SevenNet-0 (machine-learned potential) predicts that Pb8S5Se3 (space group Cm) has a Hill shear modulus of 21.19 GPa, an isotropic Young's modulus in the Voigt–Reuss–Hill (VRH) scheme of 55.13 GPa and a Poisson's ratio (Voigt–Reuss–Hill average) of 0.301.
PET-OMat-S (machine-learned potential) gives Ni6Zn2N (space group Fm-3m) a Hill shear modulus of 72.22 GPa, an isotropic Young's modulus in the Voigt–Reuss–Hill (VRH) scheme of 190.5 GPa, a stiffness matrix element C11 of 249.9 GPa, a stiffness matrix element C12 of 138.4 GPa, a stiffness matrix element C44 of 85.89 GPa and a Poisson's ratio (Voigt–Reuss–Hill average) of 0.319.
r2SCAN predicts that Ba3Fe2SnO9 (space group P-3m1) has a Hill shear modulus of 94.20 GPa, an isotropic Young's modulus in the Voigt–Reuss–Hill (VRH) scheme of 235.3 GPa, a stiffness matrix element C11 of 294.3 GPa, a stiffness matrix element C12 of 93.80 GPa, a stiffness matrix element C13 of 80.44 GPa and a stiffness matrix element C33 of 308.7 GPa.
PET-MAD-S 1.6 (machine-learned potential) gives HfTl2Ga (space group Fmmm) a Hill shear modulus of 33.95 GPa, an isotropic Young's modulus in the Voigt–Reuss–Hill (VRH) scheme of 88.52 GPa, a stiffness matrix element C11 of 124.4 GPa, a stiffness matrix element C12 of 82.22 GPa, a stiffness matrix element C13 of 39.49 GPa and a stiffness matrix element C33 of 115.0 GPa.
MACE-MPA-0 (machine-learned potential) gives Co7Pd3 (space group P-6m2) a Hill shear modulus of 83.08 GPa, an isotropic Young's modulus in the Voigt–Reuss–Hill (VRH) scheme of 217.0 GPa, a stiffness matrix element C11 of 314.6 GPa, a stiffness matrix element C12 of 147.3 GPa, a stiffness matrix element C13 of 101.8 GPa and a stiffness matrix element C33 of 346.8 GPa.
PBEsol predicts that CsRbCu2F6 (space group I422) has a Hill shear modulus of 18.46 GPa, an isotropic Young's modulus in the Voigt–Reuss–Hill (VRH) scheme of 46.86 GPa, a largest normal-mode wavenumber at the simulation cell's Brillouin-zone center of 512.9 cm-1, a ΔE_mix vs. I4/mcm CsCuF3 and I4/mcm RbCuF3 of 8.219 meV atom⁻¹, a Poisson's ratio (Voigt–Reuss–Hill average) of 0.269 and a polycrystalline longitudinal sound velocity of 3.416 km s⁻¹.
SevenNet-0 (machine-learned potential) gives YSc2N (space group R-3m) a Hill shear modulus of 26.97 GPa, an isotropic Young's modulus in the Voigt–Reuss–Hill (VRH) scheme of 73.16 GPa, a stiffness matrix element C11 of 150.6 GPa, a stiffness matrix element C12 of 77.95 GPa, a stiffness matrix element C13 of 44.63 GPa and a stiffness matrix element C33 of 135.9 GPa.
MACE-MPA-0 (machine-learned potential) predicts that Ta3NbRu4 (space group P4/mmm) has a Hill shear modulus of 65.64 GPa, an isotropic Young's modulus in the Voigt–Reuss–Hill (VRH) scheme of 178.2 GPa, a stiffness matrix element C11 of 336.1 GPa, a stiffness matrix element C12 of 140.1 GPa, a stiffness matrix element C13 of 141.4 GPa and a stiffness matrix element C33 of 352.3 GPa.
PET-MAD-S 1.6 (machine-learned potential) gives Li2Pb2S3 (space group C2/m) a Hill shear modulus of 18.62 GPa, an isotropic Young's modulus in the Voigt–Reuss–Hill (VRH) scheme of 45.64 GPa, a largest normal-mode wavenumber at the simulation cell's Brillouin-zone center of 392.9 cm-1, a Poisson's ratio (Voigt–Reuss–Hill average) of 0.225, a polycrystalline longitudinal sound velocity of 3.135 km s⁻¹ and a transverse elastic wave velocity in the polycrystal of 1.867 km s⁻¹.
MACE-MPA-0+D3(BJ) (machine-learned potential) predicts that CaMgP2Te5Se (space group P1) has a Hill shear modulus of 12.18 GPa, an isotropic Young's modulus in the Voigt–Reuss–Hill (VRH) scheme of 31.12 GPa, a largest normal-mode wavenumber at the simulation cell's Brillouin-zone center of 424.0 cm-1, a ΔE_mix vs. R3 CaMgP2Se6 and R3 CaMgP2Te6 of 2.382 meV atom⁻¹ and a Poisson's ratio (Voigt–Reuss–Hill average) of 0.278.
PET-OMat-S (machine-learned potential) predicts that SrTaIr2Al (space group I-4m2) has a Hill shear modulus of 42.89 GPa, an isotropic Young's modulus in the Voigt–Reuss–Hill (VRH) scheme of 115.7 GPa, a stiffness matrix element C11 of 169.1 GPa, a stiffness matrix element C12 of 98.87 GPa, a stiffness matrix element C13 of 106.8 GPa and a stiffness matrix element C33 of 185.3 GPa.
SevenNet-l3i5 (machine-learned potential) gives Pt2SnBi (space group P-6m2) a Hill shear modulus of 26.10 GPa, an isotropic Young's modulus in the Voigt–Reuss–Hill (VRH) scheme of 72.80 GPa, a stiffness matrix element C11 of 145.6 GPa, a stiffness matrix element C12 of 102.5 GPa, a stiffness matrix element C13 of 93.65 GPa and a stiffness matrix element C33 of 162.5 GPa.
MACE-MPA-0 (machine-learned potential) gives Cd2OS (space group I-42d) a Hill shear modulus of 17.70 GPa, an isotropic Young's modulus in the Voigt–Reuss–Hill (VRH) scheme of 49.02 GPa, a stiffness matrix element C11 of 83.77 GPa, a stiffness matrix element C12 of 62.67 GPa, a stiffness matrix element C13 of 65.99 GPa and a stiffness matrix element C33 of 83.27 GPa.
rVV10 gives HfZrTi2S8 (space group P-1) a Hill shear modulus of 26.19 GPa, an isotropic Young's modulus in the Voigt–Reuss–Hill (VRH) scheme of 64.81 GPa, a largest normal-mode wavenumber at the simulation cell's Brillouin-zone center of 334.6 cm-1 and a Poisson's ratio (Voigt–Reuss–Hill average) of 0.237.
PET-OMAD-S (machine-learned potential) gives Ti3VMoC5 (space group Cm) a Hill shear modulus of 157.1 GPa, an isotropic Young's modulus in the Voigt–Reuss–Hill (VRH) scheme of 394.6 GPa, a largest normal-mode wavenumber at the simulation cell's Brillouin-zone center of 664.5 cm-1, a ΔE_mix vs. C2/m Ti3V2C5 and C2/m Ti3Mo2C5 of -3.736 meV atom⁻¹, a Poisson's ratio (Voigt–Reuss–Hill average) of 0.256 and a polycrystalline longitudinal sound velocity of 8.921 km s⁻¹.
SevenNet-l3i5+D3(BJ) (machine-learned potential) predicts that SrCa4MgO6 (space group C2/m) has a Hill shear modulus of 68.30 GPa, an isotropic Young's modulus in the Voigt–Reuss–Hill (VRH) scheme of 168.4 GPa, a largest normal-mode wavenumber at the simulation cell's Brillouin-zone center of 487.0 cm-1, a ΔE_mix vs. C2/m SrCa5O6 and C2/m SrMg5O6 of 35.87 meV atom⁻¹, a Poisson's ratio (Voigt–Reuss–Hill average) of 0.233 and a polycrystalline longitudinal sound velocity of 7.241 km s⁻¹.
PET-OMat-S (machine-learned potential) predicts that Rh3Pt (space group I4/mmm) has a Hill shear modulus of 128.9 GPa, an isotropic Young's modulus in the Voigt–Reuss–Hill (VRH) scheme of 329.0 GPa, a stiffness matrix element C11 of 379.4 GPa, a stiffness matrix element C12 of 177.4 GPa, a stiffness matrix element C13 of 179.2 GPa and a stiffness matrix element C33 of 376.1 GPa.
PET-OMat-S+D3(BJ) (machine-learned potential) gives W2Mo3S9Se (space group Cm) a Hill shear modulus of 37.18 GPa, an isotropic Young's modulus in the Voigt–Reuss–Hill (VRH) scheme of 91.92 GPa and a Poisson's ratio (Voigt–Reuss–Hill average) of 0.236.
SevenNet-0 (machine-learned potential) predicts that SrTiNiAs2 (space group I-4m2) has a Hill shear modulus of 15.18 GPa, an isotropic Young's modulus in the Voigt–Reuss–Hill (VRH) scheme of 41.79 GPa, a stiffness matrix element C11 of 83.97 GPa, a stiffness matrix element C12 of 56.99 GPa, a stiffness matrix element C13 of 43.66 GPa and a stiffness matrix element C33 of 63.23 GPa.
PET-OMat-S (machine-learned potential) gives Ti3TaNb3C7 (space group R3m) a Hill shear modulus of 171.8 GPa, an isotropic Young's modulus in the Voigt–Reuss–Hill (VRH) scheme of 426.5 GPa, a stiffness matrix element C11 of 499.2 GPa, a stiffness matrix element C12 of 157.5 GPa, a stiffness matrix element C13 of 172.1 GPa and a stiffness matrix element C33 of 468.0 GPa.
SevenNet-l3i5 (machine-learned potential) gives La2AuCu (space group Pmn2_1) a Hill shear modulus of 8.71 GPa, an isotropic Young's modulus in the Voigt–Reuss–Hill (VRH) scheme of 24.86 GPa, a Poisson's ratio (Voigt–Reuss–Hill average) of 0.426, a polycrystalline longitudinal sound velocity of 2.836 km s⁻¹, a transverse elastic wave velocity in the polycrystal of 1.017 km s⁻¹ and an elastic-constant Debye temperature TD of 115.4 K.
PBEsol gives Cd2Hg2S3Se (space group Pm) a Hill shear modulus of 15.73 GPa, an isotropic Young's modulus in the Voigt–Reuss–Hill (VRH) scheme of 43.28 GPa, a Poisson's ratio (Voigt–Reuss–Hill average) of 0.376, a polycrystalline longitudinal sound velocity of 3.514 km s⁻¹, a transverse elastic wave velocity in the polycrystal of 1.567 km s⁻¹ and an elastic-constant Debye temperature TD of 177.8 K.
MACE-MPA-0 (machine-learned potential) predicts that Cu3AuIn5Sn3 (space group Cm) has a Hill shear modulus of 17.24 GPa, an isotropic Young's modulus in the Voigt–Reuss–Hill (VRH) scheme of 47.12 GPa, a largest normal-mode wavenumber at the simulation cell's Brillouin-zone center of 141.8 cm-1, a ΔE_mix vs. I-42m Au4In5Sn3 and I-42m Cu4In5Sn3 of 3.283 meV atom⁻¹, a Poisson's ratio (Voigt–Reuss–Hill average) of 0.367 and a polycrystalline longitudinal sound velocity of 3.221 km s⁻¹.
PET-OMat-S (machine-learned potential) gives Zr6MoWN12 (space group Cm) a Hill shear modulus of 76.50 GPa, an isotropic Young's modulus in the Voigt–Reuss–Hill (VRH) scheme of 199.5 GPa, a largest normal-mode wavenumber at the simulation cell's Brillouin-zone center of 904.9 cm-1, a ΔE_mix vs. Cmc21 Zr3WN6 and Cmc21 Zr3MoN6 of 0.105 meV atom⁻¹, a Poisson's ratio (Voigt–Reuss–Hill average) of 0.304 and a polycrystalline longitudinal sound velocity of 6.436 km s⁻¹.
PBEsol gives MgOsO4 (space group Cmmm) a Hill shear modulus of 77.77 GPa, an isotropic Young's modulus in the Voigt–Reuss–Hill (VRH) scheme of 200.9 GPa, a Poisson's ratio (Voigt–Reuss–Hill average) of 0.292, a polycrystalline longitudinal sound velocity of 6.099 km s⁻¹, a transverse elastic wave velocity in the polycrystal of 3.307 km s⁻¹ and an elastic-constant Debye temperature TD of 496.4 K.
PET-OMat-S (machine-learned potential) gives La3Ga6Si5Ge (space group R3) a Hill shear modulus of 35.61 GPa, an isotropic Young's modulus in the Voigt–Reuss–Hill (VRH) scheme of 89.50 GPa, a largest normal-mode wavenumber at the simulation cell's Brillouin-zone center of 294.1 cm-1, a ΔE_mix vs. P-3m1 LaGa2Ge2 and P-3m1 LaGa2Si2 of -0.407 meV atom⁻¹, a Poisson's ratio (Voigt–Reuss–Hill average) of 0.257 and a polycrystalline longitudinal sound velocity of 4.574 km s⁻¹.
HSE06 predicts that CsRb3Br4F4 (space group Amm2) has a Hill shear modulus of 6.68 GPa, an isotropic Young's modulus in the Voigt–Reuss–Hill (VRH) scheme of 17.83 GPa, a ΔE_mix vs. I4/mmm RbBrF and I4/mmm CsBrF of 4.932 meV atom⁻¹, a Poisson's ratio (Voigt–Reuss–Hill average) of 0.335, a polycrystalline longitudinal sound velocity of 2.671 km s⁻¹ and a transverse elastic wave velocity in the polycrystal of 1.330 km s⁻¹.
PBEsol predicts that Ca2Sn2SeS3 (space group I4/mmm) has a Hill shear modulus of 32.00 GPa, an isotropic Young's modulus in the Voigt–Reuss–Hill (VRH) scheme of 81.46 GPa, a largest normal-mode wavenumber at the simulation cell's Brillouin-zone center of 247.3 cm-1, a ΔE_mix vs. P4/mmm CaSnS2 and P4/mmm CaSnSe2 of 4.250 meV atom⁻¹, a Poisson's ratio (Voigt–Reuss–Hill average) of 0.273 and a polycrystalline longitudinal sound velocity of 4.891 km s⁻¹.
MACE-MPA-0 (machine-learned potential) gives Mg2CdO3 (space group C2/c) a Hill shear modulus of 73.18 GPa, an isotropic Young's modulus in the Voigt–Reuss–Hill (VRH) scheme of 186.0 GPa, a Poisson's ratio (Voigt–Reuss–Hill average) of 0.271, a polycrystalline longitudinal sound velocity of 6.670 km s⁻¹, a transverse elastic wave velocity in the polycrystal of 3.741 km s⁻¹ and an elastic-constant Debye temperature TD of 556.3 K.
MACE-MPA-0 (machine-learned potential) predicts that Eu2Rh2Al8SiGe3 (space group I4mm) has a Hill shear modulus of 41.39 GPa, an isotropic Young's modulus in the Voigt–Reuss–Hill (VRH) scheme of 105.3 GPa, a largest normal-mode wavenumber at the simulation cell's Brillouin-zone center of 365.4 cm-1, a ΔE_mix vs. P4/mmm EuRhAl4Si2 and P4/mmm EuRhAl4Ge2 of 3.471 meV atom⁻¹, a Poisson's ratio (Voigt–Reuss–Hill average) of 0.272 and a polycrystalline longitudinal sound velocity of 4.945 km s⁻¹.
PBEsol gives NaHgPbSb (space group F-43m) a Hill shear modulus of 10.10 GPa, an isotropic Young's modulus in the Voigt–Reuss–Hill (VRH) scheme of 27.86 GPa, a stiffness matrix element C11 of 51.87 GPa, a stiffness matrix element C12 of 31.41 GPa and a stiffness matrix element C44 of 10.02 GPa.
PET-OMat-S (machine-learned potential) gives ZrTi2V2N5 (space group I4/mmm) a Hill shear modulus of 138.6 GPa, an isotropic Young's modulus in the Voigt–Reuss–Hill (VRH) scheme of 349.4 GPa, a stiffness matrix element C11 of 435.0 GPa, a stiffness matrix element C12 of 192.5 GPa, a stiffness matrix element C13 of 116.0 GPa and a stiffness matrix element C33 of 469.8 GPa.